First-principles data

When V_O+H near the a-Al2O3/ZnO(11-20) interface (0.5 angstroms inside the ZnO from interface 1) is calculated with hybrid DFT (HSE06) (remark: one site in one model; the passivant doesn't stay bonded at the defect; its depth differs with its charge; this method missed its lab check), the energy of the +3/+1 transition level relative to the valence-band edge of ZnO is 1.98 eV.